Computed values

PBEsol+D3(BJ) predicts that ZnCd2SeSTe (space group Cm) (remark: doubtful: it includes the strain energy of another functional's geometry) has an energy of mixing ΔE_mix (reference states: Cd2ZnS2Te and Cd2ZnSe2Te, both in space group P3m1) of -0.115 meV atom⁻¹.
r2SCAN meta-GGA gives Zn2Cd4SeS3Te2 (space group Cm) (remark: doubtful: it includes the strain energy of another functional's geometry) an energy of mixing ΔE_mix (reference states: Cd2ZnS2Te and Cd2ZnSe2Te, both in space group P3m1) of 9.067 meV atom⁻¹.